Computed values

[r²SCAN with spin-orbit coupling] IrAsSe [Pmn21]: single-axis share of the spin texture at the conduction band minimum in r²SCAN = 100 %, r2SCAN spin splitting at the conduction band minimum = 151 meV, VB-edge spin splitting Δv from r2SCAN = 7 meV, valence-band-edge valley splitting calculated with r²SCAN = 0.000 meV
[r2SCAN] NiGaGe [F-43m]: solar-weighted absorptance of a planar surface = 35 %, Q_LSP (−ε′/ε″) at 800 nm = 0.79, reflectance R at λ = 800 nm = 64 %, daylight transmittance at a film thickness of 10 nm = 26 %, 800 nm reflectivity contrast between light polarizations = 0 points
[r2SCAN] Ti6AuIn [Fm-3m, no. 225]: calculated density = 6.98 g/cm^3, E_coh per atom = 4.47 eV per atom, total density of states (TDOS) at EF = 0.719 per eV per atom
[r2SCAN] ordered SiTe0.5S1.5 [C2, no. 5]: atomic volume = 26 Å³ per atom
[r2SCAN] Y2CH2 [P-3m1]: magnetic moment = 0.0 Bohr magnetons per atom
[isotropic Eliashberg theory in r²SCAN] IrAs2 [Pa-3]: Tc (iso. Eliashberg, r2SCAN) = 20.4 K
[r2SCAN] Tl4BaV2O8 [I422, no. 97]: magnetic moment = 0.0 Bohr magnetons per atom
[r2SCAN] Al4As2O9 [Pbam, no. 55]: calculated density = 3.95 g/cm^3, formation energy with respect to competing phases = -3 meV per atom, E_coh per atom = 5.68 eV per atom
[HSE06] Mg4SbS2Br [I-42m]: computed Eg = 1.9 eV
[r2SCAN] HfPtSi [Pnma, no. 62]: calculated density = 13.89 g/cm^3, formation energy with respect to competing phases = -97 meV per atom, E_coh per atom = 6.73 eV per atom, total density of states (TDOS) at EF = 0.07 per eV per atom
[r²SCAN+rVV10] β1-Cu3Al [Fm-3m]: atomic volume = 12 Å³ per atom
[linear response in PBEsol] Mo2AlB [P63/mmc, no. 194]: λ = 0.36